[r2SCAN] La3Pd6Ga2 (space group Im-3m, #229): V/N = 20.3 Å³ per atom
[HSE06] magnesium zirconate (space group I4/mcm, #140): V/N = 12.4 Å³ per atom